{"formula": "bare 4H polytype SiC(11-20)", "case": "etch step Cl2(g) → 2 Cl (each on 1 Si) (Cl2 breaking its Cl-Cl bond), surface area of 1.07 nm² per cell", "xc": "RPBE//r2SCAN+rVV10", "remark": "not checked against measurements; the path was followed in a higher electronic state", "reaction energy from the separated reactants to the product [eV]": -3.16}
{"formula": "gas-phase ligand exchange Rh(hfac)(CO)2 + SiH2Cl2 → RhH(CO)2 + SiHCl2OC(CF3)(CHC(CF3)(O))", "case": "hfac: hexafluoroacetylacetonate", "xc": "transition-state theory with Eckart tunneling on PBE0-D3(BJ)//ωB97X-D3(BJ)", "remark": "not checked against measurements", "log10 of the bimolecular rate constant in cm³/(molecule·s) at 100 °C (high-pressure limit)": -27.0, "log10 of the bimolecular rate constant in cm³/(molecule·s) at 200 °C (high-pressure limit)": -24.6, "log10 of the bimolecular rate constant in cm³/(molecule·s) at 300 °C (high-pressure limit)": -23.1, "log10 of the bimolecular rate constant in cm³/(molecule·s) at 400 °C (high-pressure limit)": -22.0}
{"formula": "amorphous In-Ga-Zn-O (In:Ga:Zn = 5:1:3)", "case": "Zn atom (bonded to 4 O; 2.37 Å from the defect) at interstitial H (charge -1; as a hydroxyl; nearest metals Zn at 2.4 Å, Zn at 2.5 Å, In at 2.7 Å, In at 3.0 Å and Zn at 3.1 Å)", "xc": "HSE06 on r2SCAN geometries", "remark": "such values missed their lab check; a learned potential made the glass; it may ionize in a larger cell; metals trap two of the electrons, and in HSE06 such forms are almost never as stable as charge +1; the sign means little, as η is near 1", "⁶⁷Zn quadrupole coupling C_Q (eQV_zz/h) [MHz]": -21.6}
{"formula": "bare WC(0001), ending in W", "case": "ordered monolayer of the amine C10H6F17N (R-NH2 → RNH2*, R = 1H,1H,2H,2H-perfluorodecyl)", "xc": "rev-vdW-DF2", "remark": "this kind of calculation missed its lab check", "most stable coverage by energy per molecule (among 2.28, 2.73 and 3.42) [molecules/nm²]": 3.42}
{"formula": "bare Ta(110)", "case": "Cl atom (bonded to 3 Ta of the surface; one of 5 alike) of reacted Si2Cl6 (split into ClSi (on Ta), 5 × Cl (on Ta) and Si (on Ta)), coverage 0.81 per nm²", "xc": "r2SCAN on r2SCAN+rVV10 geometries", "remark": "other products may be lower", "net Bader charge of the chlorine atom in the ground state [e]": -0.70, "atoms-in-molecules (AIM) charge on Cl with the core vacancy present and its charge counted [e]": -0.14, "Bader electrons gained by the adsorbate upon core-hole creation (overestimates the charge transfer)": 0.55, "full span of initial-state Cl 2p3/2 XPS shifts within the set of like atoms (highest − lowest) [eV]": 0.12}
{"formula": "Ti4 supported on trimethylsilylated α-cristobalite SiO2(101) with OSiMe3 and OH surface densities of 2.4 and 2.4 nm⁻², respectively", "xc": "r2SCAN+rVV10", "remark": "this method missed its lab check; reactions weren't searched for, so a lower one may exist", "relative energy of the surface-bond-cleaving geometry versus the lowest-lying intact geometry [eV]": -5.97}
{"formula": "N on O's site near the interface of amorphous HfO2 on amorphous InGa3Zn2O8", "case": "1.5 Å into the amorphous InGa3Zn2O8 from interface 1, at a site bonded to 2 Ga + 1 Hf", "xc": "r2SCAN", "remark": "one site in one model; a metastable level in HSE06; the glass itself may hold the carrier; includes a wider rearrangement of the stack; not converged with the cell's size; an unsure charge correction; the same calculation in HSE06 missed its lab check", "+2/+1 trap level above the valence band edge of amorphous InGa3Zn2O8 [eV]": 1.35}
{"formula": "gas-phase dissociative ionization e⁻ + GaCp3 → GaCp2 + Cp⁺ + 2 e⁻", "xc": "PBE0-D3(BJ)//ωB97X-D3(BJ)", "remark": "not checked against measurements", "thermodynamic energy threshold E_thr at 0 K [eV]": 10.73}
{"formula": "reaction of BBr2Cl with HCl to form BBrCl2 and HBr in the gas phase", "xc": "CCSD(T)//ωB97X-D3(BJ)", "ΔrH(298 K) [kJ mol⁻¹]": -8.6}
{"formula": "F-43m CdTe containing 2.3×10²⁰ cm⁻³ of Al_Cd defects (1.56% of Cd sites)", "case": "neutral dopants in a periodic supercell, lattice constants fixed at the undoped r2SCAN+rVV10 values, without SOC", "xc": "r2SCAN", "remark": "the same calculation in HSE06 missed its lab check", "theoretical change in the gap between the host-like VBM and CBM on doping [eV]": -0.022}
{"formula": "one Cl atom on free-standing graphene with a divacancy whose 4 rim atoms are replaced by O", "xc": "RPBE-D3(0) on r2SCAN+rVV10 geometries", "remark": "r2SCAN+rVV10 missed the one such barrier measured; bonds of the sheet break open; the atom probably desorbs more easily than it passes; partly strain, at r2SCAN+rVV10's lattice constant", "barrier height for translocation through the sheet starting from where it lands [eV]": 2.28}
{"formula": "a shorted capacitor of tetragonal (P4mm) PbZr0.5Ti0.5O3 (001) between O-ended IrO2(101) electrodes", "case": "11 cation planes thick, ending in PbO, ordered alloy, rutile IrO2 strained to fit the film, single domain", "xc": "spin-polarized r2SCAN+rVV10 on geometries relaxed without spin", "remark": "the same calculation in HSE06 missed its lab check; the electrode is strained by up to 5.9%; an interface reacted", "electron barrier height for polarization directed away from the interface [eV]": 1.76, "Schottky barrier for electrons ΦBn (P toward the contact) [eV]": 1.28, "hole barrier height for polarization directed away from the interface [eV]": 1.05, "p-type SBH (polarization into the interface) [eV]": 1.52}
{"formula": "bare GaAs(110) with an in-plane strain of +3.0%", "case": "reaction AsH3(g) → AsH2* + H* (dissociative adsorption; AsH2 goes to the Ga atom and H to the As atom) at two bonded surface atoms (bare Ga and bare As), A = 1.44 nm² per surface cell", "xc": "r2SCAN+rVV10", "ZPE contribution to the surface reaction barrier Ea, referenced to the adsorbed reactant [eV]": -0.10, "ZPE correction to the apparent activation barrier, measured from the separated reactants [eV]": -0.04, "zero-point vibrational contribution to ΔE_ads in the pre-reaction state [eV]": 0.06, "zero-point correction to ΔE_rxn, from the separated reactants to the product [eV]": 0.03}
{"formula": "bixbyite (Ia-3) Y2O3 with a hydroxylated (111) face carrying bridging OH at an areal density of 3.1 nm⁻²", "case": "C atom (in C2H5O; bonded to 2 H, O and C) of reacted EtOH (split into C2H5O (on Y) and H (on O)), surface coverage 0.52 nm⁻²", "xc": "r2SCAN+rVV10", "remark": "other products may be lower", "shortest C–H bond length [Å]": 1.10, "C-H bond length (max) [Å]": 1.11, "internuclear distance of the carbon-oxygen bond [Å]": 1.38, "carbon–carbon bond length [Å]": 1.53, "vertical position with respect to the top non-H surface atom prior to adsorption [Å]": 1.7}
{"formula": "gaseous ReO2F", "case": "name: fluorodioxorhenium", "xc": "G0W0@ωB97X-D3(BJ)//ωB97X-D3(BJ)", "remark": "not checked against measurements", "ionisation energy of occupied level 7, counted from the highest, degenerate levels grouped [eV]": 15.9, "ionisation energy of occupied level 8, counted from the highest, degenerate levels grouped [eV]": 16.8, "ionisation energy of occupied level 9, counted from the highest, degenerate levels grouped [eV]": 17.3, "ionisation energy of occupied level 10, counted from the highest, degenerate levels grouped [eV]": 18.2, "ionisation energy of occupied level 11, counted from the highest, degenerate levels grouped [eV]": 29.6, "ionisation energy of occupied level 12, counted from the highest, degenerate levels grouped [eV]": 30.3}
{"formula": "decomposition of surface-bound CH3OH to surface-bound CH2OH and H on Ru(10-15) with 8.9 coadsorbed O atoms per nm²", "case": "in-plane cell area 1.35 nm²", "xc": "RPBE//rev-vdW-DF2", "remark": "the layer rearranges into a higher form than its reference, and a lower one may exist; the search may have missed a lower arrangement of the layer; any barrier to entering the layer is left out", "transition-state energy referenced to the vapor-phase reactant [eV]": 0.59}
{"formula": "Pt on Si's site with added H near the interface of SiO2 on Si(001) (model 3)", "case": "3.4 Å into the Si from interface 1", "xc": "HSE06", "remark": "one site in one model", "net spin moment of the cell at charge +1 [μB]": 0.00}
{"formula": "fluorinated wz-ZnO(10-10), 11.9 F nm⁻²", "case": "ligand transfer F* + B(CH3)3 → CH3* + BF(CH3)2, which hands CH3 to a top Zn atom (originally bonded to 4 F and 1 O), surface area of 1.34 nm² per cell", "xc": "ωB97M-V//r2SCAN+rVV10", "remark": "r2SCAN+rVV10 missed its lab check on barriers; a more strongly bound state lies off this path; the surface is metastable, as it has a lower form", "overall activation energy with desorption included, taken as the largest climb from any state to a later one [eV]": 0.65}
{"formula": "amorphous In-Ga oxide (In:Ga = 1:1)", "case": "O atom (bonded to 3 In and 1 Ga; 3.67 Å from the defect) at an O vacancy holding one H (charge -1; as H on metal; the missing O was bonded to 3 In and 1 Ga; nearest metals Ga at 1.7 Å, In at 2.0 Å, In at 2.4 Å, In at 2.7 Å and In at 2.9 Å)", "xc": "r2SCAN", "remark": "such values missed their lab check; a learned potential made the glass; the structure isn't a minimum in HSE06; it may ionize in a larger cell; metals trap two of the electrons, and in HSE06 such forms are almost never as stable as charge +1", "¹⁷O quadrupolar coupling constant C_Q [MHz]": 4.03, "quadrupole asymmetry parameter η": 0.32}
{"formula": "2H-molybdenum diselenide", "case": "copper substituting for molybdenum", "xc": "HSE06", "remark": "this method missed its lab check", "most positive thermodynamically stable charge state [e]": 0.00, "lowest thermodynamically stable charge state [e]": -2}
{"formula": "CdTe (F-43m) with Cu on 3.12% of the Cd sites (4.5×10²⁰ cm⁻³)", "case": "periodic array of neutral dopants, at the undoped r2SCAN+rVV10 lattice, no spin-orbit coupling", "xc": "TASK on r2SCAN geometries", "remark": "not checked against measurements", "doping-induced energy shift of the lowest VBM sublevel, minority spin [eV]": -0.353, "VBM spectral weight in the lowest of its split levels (minority spin) [%]": 20, "doping-induced energy shift of the second-lowest VBM sublevel, minority spin [eV]": 0.177, "minority-spin spectral weight of the second-lowest VBM sublevel [%]": 78}
{"formula": "Ga_Si defect near the interface between amorphous SiO2 and the amorphous InGaZnO4 beneath it", "case": "layer: amorphous SiO2, distance from interface 1: 0.1 Å, bonded atoms: 4 O", "xc": "r2SCAN", "remark": "one site in one model; the same calculation in HSE06 missed its lab check", "0/-1 trap level above the valence band edge of amorphous InGaZnO4 [eV]": 0.31}
{"formula": "dissociation of adsorbed CH3CHCH2 into CH2CHCH2* and H* on Ni-terminated δ-Ni2Si(100) (lattice parameters b < a < c) bearing 13.4 Si atoms per nm²", "case": "in-plane cell area 1.05 nm²", "xc": "rev-vdW-DF2", "remark": "this method missed its lab check on clean surfaces' barriers; the barrier may be too high, as the path starts above the reactants' lowest state; the surface itself rearranges", "transition-state energy referenced to the vapor-phase reactant [eV]": -0.36, "transition-state destabilisation relative to the clean surface, both energies referenced to the gas (positive = less stable) [eV]": 0.34}
{"formula": "sinoite (disilicon dinitride oxide)", "case": "vanadium substituting for silicon, μ_tot(q = -1) = 2 μB, μ_tot(q = -2) = 3 μB", "xc": "HSE06", "transition level ε(-/2-) measured from the VBM [eV]": 6.24, "transition level ε(-/2-) measured down from the CBM [eV]": 0.35}
{"formula": "HCHO* → HCO* + H* on Mo(110) already carrying 2.9 × 10¹⁴ (CH3)3CN/cm²", "case": "in-plane cell area 1.75 nm²", "xc": "rev-vdW-DF2", "remark": "this method missed its lab check on clean surfaces' barriers", "intrinsic activation energy of the surface step, from the adsorbed reactant [eV]": 0.35, "reverse Ea relative to isolated adsorbed products [eV]": 0.75}
{"formula": "VSi2 (vanadium disilicide)", "sg": "P6222", "case": "F trapped at a vacancy of Si", "xc": "r2SCAN+rVV10 on rescaled r2SCAN geometries", "remark": "not checked against measurements", "log₁₀ cv for 50% F trapping at 100 °C (cv in vacancies per host atom)": -43.4, "log₁₀ cv for 50% F trapping at 400 °C (cv in vacancies per host atom)": -24.3, "log₁₀ cv for 50% F trapping at 800 °C (cv in vacancies per host atom)": -15.5}
{"formula": "cubic Sc2O3", "sg": "Ia-3", "case": "Ru on Sc's site, on the 8a site with 6 O neighbours at a mean 2.12 Å", "xc": "HSE06", "ZPL energy for electron capture by the +1 charge state [eV]": 2.91, "relaxation energy E_rel (electron capture, initial charge +1) [eV]": 0.95, "average phonon energy for electron capture in charge state +1 [meV]": 78, "lower bound on the Huang–Rhys factor S for electron capture in charge state +1": 12.2, "configuration-coordinate crossing-point barrier for electron capture by the +1 charge state [eV]": 1.02, "PL peak position for radiative electron capture by the +1 charge state [eV]": 1.96}
{"formula": "β-Si3N4(0001) with 6.0 NH2/nm² and 6.0 NH/nm²", "case": "band of the antisymmetric C-H stretch of CH3 bonded to O (4 modes per cell) at the reacting site after the step N-H* + SiPh(OMe)3 → N-SiPh(OMe)2* + MeOH, in-plane cell area of 1.5 nm²", "xc": "rev-vdW-DF2", "remark": "not checked against measurements; the product may have lower forms", "infrared band strength per cell for out-of-plane polarisation [km/mol]": 12}
{"formula": "amorphous In-Ga-Zn-O (In:Ga:Zn = 1:3:2)", "case": "O atom (bonded to 2 Ga and 2 Zn; 3.32 Å from the defect) at an O vacancy (charge +2; the missing O was bonded to 1 In, 1 Ga and 2 Zn; nearest metals Ga at 2.0 Å, Zn at 2.1 Å, Zn at 2.5 Å, In at 2.7 Å and Ga at 3.5 Å)", "xc": "r2SCAN", "remark": "not checked against measurements; a learned potential made the glass; includes a lasting rearrangement of the glass; without the cell's charged background, about 0.2 eV higher per unit of positive charge; with the core hole its sign may differ", "initial-state chemical shift of the O 1s binding energy from its mean in the defect-free film [eV]": 0.13, "initial-state O 1s core-level shift (CLS) from the same atom's binding energy in the pristine structure [eV]": 0.21}
{"formula": "amorphous In-Ga-Zn-O (In:Ga:Zn = 5:1:6)", "case": "In atom (neighbours O at 2.17, 2.18, 2.19, 2.21 and 2.31 Å; nearest metal Ga at 2.91 Å; 2.02 Å from the defect) at an O vacancy holding one H (charge 0; as H on metal; the missing O was bonded to 1 In, 1 Ga and 2 Zn; nearest metals Ga at 1.6 Å, In at 2.0 Å, Zn at 2.6 Å, Zn at 2.7 Å and Zn at 2.7 Å)", "xc": "HSE06 on r2SCAN geometries", "remark": "a learned potential made the glass; it may ionize in a larger cell; this form is never the stable one in HSE06", "s-projected atomic spin population (PAW sphere) [electrons]": 0.066, "p spin population ρp inside the atom's PAW sphere [electrons]": 0.046, "d contribution to the atomic spin moment inside the PAW sphere [electrons]": 0.012}
{"formula": "amorphous In-Ga oxide (In:Ga = 3:1)", "case": "O atom (bonded to 4 In; to 3 In and 1 Ga without the defect; 3.54 Å from the defect) at interstitial H (charge -1; as a hydroxyl; nearest metals Ga at 2.3 Å, In at 2.4 Å, Ga at 2.6 Å, In at 2.6 Å and In at 3.4 Å)", "xc": "r2SCAN", "remark": "such values missed their lab check; a learned potential made the glass; it may ionize in a larger cell; metals trap two of the electrons, and in HSE06 such forms are almost never as stable as charge +1", "¹⁷O quadrupolar coupling constant C_Q [MHz]": -2.76, "quadrupole asymmetry parameter η": 0.54}
{"formula": "Ir(hfac)(CO)2 adsorbed on Ir(211) precovered with 5.5 O per nm²", "case": "1.82 nm² cell, hfac: hexafluoroacetylacetonate", "xc": "r2SCAN+rVV10//rev-vdW-DF2", "remark": "the same calculation in rev-vdW-DF2 missed its lab check on clean surfaces; the layer rearranges into a higher form than its reference, and a lower one may exist; an adsorbed state may be short-lived; the search may have missed a lower arrangement of the layer", "E_ads − E_ads(clean surface), positive if weaker [eV]": 2.42}